We ran GGA-PBEsol on CsPo (Pbam) (+3% (001) biaxial strain, out-of-plane dimension fixed) and found that its me* is 0.62 mₑ.
When BeCu2I4 (I-42m) is calculated with r²SCAN, the me* is 0.26 mₑ.
When AsSe2 (C2) is calculated with rMS-RPBEl, the me* is 0.93 mₑ.
We ran LAK on KCuBi2O2Se2 (P-4m2) and found that its me* is 0.22 mₑ.
When Ga4TeSe3 (P63mc) (+1.5% uniaxial strain along [1-100], other dimensions held) is calculated with r²SCAN+D4, the me* is 0.12 mₑ.
When ordered Ga0.375Al0.625P0.125As0.875 (R3m) (at 3 GPa) is calculated with PBEsol+D3, the me* is 0.33 mₑ.
We ran HSE on Cs2NiBr5 (P4/mmm) (remark: doubtful) and found that its me* is 2.84 mₑ.
When MgSn5Te6 (C2/m) is calculated with optPBE-vdW (remark: doubtful: the gap is so narrow that the bands may be inverted), the me* is 0.22 mₑ.
When ordered Sr0.5Ca0.5O (R-3m) (-1% equibiaxial strain in (0001)) is calculated with TASK, the me* is 0.56 mₑ.
We ran GLLB-SC on RbPbRhF6 (F-43m) (at 2 GPa) (remark: doubtful: the differences between the cells may be largely numerical noise or rounding) and found that its me* is 1.63 mₑ.
When In2Al3BN6 (R3) is calculated with r²SCAN, the me* is 0.29 mₑ.
When C16H4Cl4N4 (P-1) (-0.5% equibiaxial strain in (001)) is calculated with r²SCAN+D3(BJ) (remark: doubtful), the me* is 5.34 mₑ.
We ran HSE on Cs2ZnSi (Cmcm) (-1% biaxial strain in the (001) plane) and found that its me* is 0.48 mₑ.
When C5H8Te3 (C2/c) (at 4 GPa) is calculated with r²SCAN+rVV10, the me* is 0.45 mₑ.
When ZnPb4S5 (R-3m) is calculated with r²SCAN, the me* is 0.28 mₑ.
When ordered RbNaLiSb0.5P0.5 (Pm) is calculated with rev-vdW-DF2+U, the me* is 0.16 mₑ.
We ran LDA on Ga3AlN4 (Cm) and found that its me* is 0.22 mₑ.
We ran r²SCAN on Bi2TeO6 (Cmce) and found that its me* is 0.48 mₑ.
When Cu2ZnSiS2Se2 (Fmm2) (at 4 GPa) is calculated with HSE, the me* is 0.21 mₑ.
When beta-cristobalite SiO2 (I-42d) (+2.4% (100) biaxial strain, out-of-plane dimension fixed) is calculated with SCAN+rVV10, the me* is 0.55 mₑ. Measurements on SiO2 (amorphous) find an electron mass of 0.5 m_e (film, tunnelling effective mass, thermally grown thin oxide, Fowler-Nordheim tunnelling).
When CH4N2Se (P-421m) (+1% biaxial strain in the (001) plane) is calculated with r²SCAN+D4 (remark: doubtful: the result may have an error that comes from the set-up or the analysis), the me* is 2.06 mₑ.
When RbGeCl3 (Cmcm) is calculated with r²SCAN, the me* is 0.69 mₑ.
We ran HSE06+D3 on HgI (I4/mmm) (at 2 GPa) and found that its me* is 0.18 mₑ.
We ran rVV10 on Al7As4Sb3 (R3) (+2.4% uniaxial strain along [0001]) and found that its me* is 0.07 mₑ.